DFT results

Calculations on substitutional chromium on the tungsten site (Cr_{W}) in 2H-tungsten(IV) selenide with DD-RSH-CAM (remark: this method missed its lab check) yield a most positive thermodynamically stable charge state of 0.00 e.

Calculations on R3m-phase InGaZnO₄ doped on the O site at Se/(Se + O) = 2.78 at.% (1.4×10²¹ Se atoms/cm³) (crystal with Ga and Zn in separate layers, periodic array of neutral dopants, site beside 1 Ga and 3 Zn, at the undoped r2SCAN lattice, site symmetry m, no spin-orbit coupling) with TASK on r²SCAN geometries (remark: not checked against measurements; another form is close in energy, and other methods may prefer it; the valence band edge is ill-defined) yield a calculated mean energy of the Se p level in the gap (above the valence band edge) of 0.27 eV, a calculated bottom of the Se p level in the gap (above the valence band edge) of 0.03 eV, a calculated top of the Se p level in the gap (above the valence band edge) of 0.49 eV, an occupancy of the Se p level in the band gap of 100 % and a share on Se of the Se p level in the gap of 32 %.

Calculations on a pair made of hydrogen at an interstitial site and hydrogen at an interstitial site (Hᵢ–Hᵢ) in α-quartz silicon(IV) oxide [P3₂21] (charge -1, spin 1/2, about C2 symmetry, nucleus: Si with 4 O at 1.58 to 1.63 Å, 2.71 Å from the atom with the most spin, mean of 2 alike) with r²SCAN on HSE06 geometries (remark: this charge is never the stable one) yield a site spin magnetisation (Voronoi-cell integration) of 0.002 electrons.

Calculations on the reaction CCHCC* → CHC* + C2* on Ir(211) with RPBE//rev-vdW-DF2 yield a forward barrier Ea,fwd, referenced to the adsorbed reactant of 0.93 eV.